Computed values

| formula | system | method | remark | segregation energy E_seg relative to the centre of the film (negative if favourable) [eV per Gd] |
|---|---|---|---|---|
| freestanding Hf0.5Zr0.5O2 membrane with (101) faces and 6 cation layers, derived from the tetragonal P42/nmc polymorph | indexed on a 3.6 × 3.6 × 5.2 Å cell, Hf and Zr in alternate planes, bare, doped with 2 Gd for Hf and 1 O vacancy per 45 Å² cell, dopants in the second cation layer | one-shot HSE06 on r2SCAN+rVV10 orbitals and geometries | the same calculation in r2SCAN+rVV10 missed its lab check; the doped film is only metastable with the dopants in the middle | -0.519 |